DFT results

[r2SCAN+D3] F2H2Si (P21/c): mean atomic volume = 13.1 Å^3/atom
[rev-vdW-DF2] Cl4Ge3Te (C2): calculated density = 3.60 g/cm3, signed distance to the hull of all other phases (positive above) = 117 meV atom⁻¹
[GGA-PBE] Ti3VFe2P3 (Amm2): enthalpy of formation = -1.06 eV per atom
[r²SCAN] AsLiNi (P63/mmc): theoretical Eg = 0.00 eV
[HSE06] BiCu2F8Rb (I422): theoretical minimum direct energy gap = 4.92 eV
[r2SCAN+rVV10] AgF4Mn (P21/c): mean atomic volume = 12.9 Å^3/atom
[GGA-PBE] INaO6Sr2 (P21/c): calculated density = 4.90 g/cm3, signed distance to the hull of all other phases (positive above) = -205 meV atom⁻¹, cohesion energy = 4.21 eV per atom
[r²SCAN] AgCl6Cs2K (Fm-3m): max. atomic moment = 0.63 μB, magnetic polarization J = 0.00 T, energy of the lowest non-ferromagnetic order relative to the ferromagnetic state = -13 meV per magnetic atom
[r²SCAN] OsRuV2 (Fm-3m): magnetic moment per atom = 0.39 μ_B/atom
[HSE06] BaCuScTe3 (Cmcm): theoretical minimum direct energy gap = 1.28 eV, calculated density = 5.90 g/cm3, signed distance to the hull of all other phases (positive above) = -26 meV atom⁻¹
[r2SCAN+rVV10] HLaO2 (P21): calculated density = 5.45 g/cm3, signed distance to the hull of all other phases (positive above) = -23 meV atom⁻¹, cohesion energy = 5.89 eV per atom [measured: HLaO2 (monoclinic, P21/m): density 5360 kg/m³]
[HSE06] Cs2F6Pb (Fm-3m): theoretical Eg = 5.81 eV